Simulation summary

CsCd [R-3m, No. 166] by optB86b-vdW → interlayer slip barrier per unit area 0.24 meV/Å^2, sliding energy barrier (higher value if there are two interlayer gaps) 0.24 meV/Å^2
Si: the Si(001) surface with 4 N and 2 H added, structure 2dc0de by PBEsol → total energy change from the initial state -6.40 eV